LDA gives A15 Nb$_3$Sn (Pm-3n, No. 223) (+1% uniaxial strain along [111]) an electronic density of states near the Fermi level (within about 0.2 eV) of 1.484 states/eV per atom.
HSE gives Ni5In (P-62m) (on the lattice of Cu5In) (remark: doubtful: the cell isn't fully relaxed) an electronic density of states near the Fermi level (within about 0.2 eV) of 0.370 states/eV per atom, a spin polarisation of the electronic states near the Fermi level of -31.88 % and a largest on-site spin moment of 0.916 Bohr magnetons.